Computed values

At the r2SCAN+rVV10 level, the etch step (*O)2SiF2 + Cl2(g) → (*O)SiClF2 + *OCl (Cl2 breaking the Si-O back bond; once the site has reacted with 1 HF) on am-SiO2 with 4.1 F per nm² of surface (initial bond lengths at one Si site: Si–F 1.56 and 1.57 Å, Si–O 1.60 and 1.60 Å, cell area 1.45 nm²) (remark: one patch of a glass that a learned potential made; one site of one small amorphous model; the surface is metastable, as it has a lower form) shows an atomic charge of the reacting Si atom at the transition state from Bader analysis of 3.33 e and an atomic charge of the reacting O atom at the transition state from Bader analysis of -1.49 e. According to r2SCAN+rVV10, the etch step (*N)Si(OH)3 + H2O(g) + H2O(g) → *NH + H2O(g) + Si(OH)4(g) (H2O breaking the last Si-N back bond, with a second H2O as the proton's relay; once the site has reacted with 2 H2O) on (0001) surface of β-Si3N4 terminated by OH (6.0 nm⁻²) and NH (6.0 nm⁻²) (simulation cell of 1.50 nm²) (remark: the reference surface relaxed to a lower form; the surface is metastable, as it has a lower form; charges from the smooth valence density) has a Bader effective charge of the reacting Si atom at the reaction's saddle point of 3.18 e and a Bader effective charge of the reacting N atom at the reaction's saddle point of -2.14 e.